Calculated properties

WC run on GeSi2 (space group P3m1), +2.4% uniaxial strain along [0001] finished: E_strain = 6.099 meV per atom, uniaxial tensile stress (negative in compression) = 3.886 GPa
GGA-PBEsol run on GaAl4As2Sb3 (space group I-4m2, no. 119) (remark: without LO-TO splitting) finished: highest Γ-point phonon frequency = 352 cm-1
r2SCAN meta-GGA run on L11 PtPd finished: lowest ω_opt(Γ) (< 0 if imaginary) = 102.0 cm-1
LC-ωPBE run on GeSi3 (space group I-42d, no. 122), -3% uniaxial strain parallel to [100] finished: V/N = 19.7 Å³ per atom